Computed values

crystal  symmetry  functional  remark  enthalpy of mixing ΔH<sub>mix</sub> from the P-43m end members Na<sub>3</sub>CaYS<sub>4</sub> and Cu<sub>3</sub>CaYS<sub>4</sub> [meV per atom]
NaCu2CaYS4  P-42m  r²SCAN  doubtful: the cell and its end members may not have kept one structure  -24.39
tetragonal Na<sub>2</sub>CuCaYS<sub>4</sub>  P-42m  rSCAN  doubtful: it includes the strain energy of another functional's geometry  -22.14